Simulation summary

crystal	symmetry	functional	result
(101)-oriented monoclinic Sr2Pd2In surface	C2/c, monoclinic	DFT (r2SCAN)	surface energy γ 0.73 J/m2
pyrochlore Bi2Ru2O7	-	DFT-PBEsol	density ρ 9.03 g/cm3; E_compound − E_competing phases -6 meV/atom; total DOS at the Fermi energy 0.16 per eV per atom
NiWO4	P2/c	r²SCAN+rVV10	net magnetic moment μ 0.00 μB/atom
La5SnSe4	I4/m	r²SCAN+rVV10	enthalpy of formation -2.02 eV/atom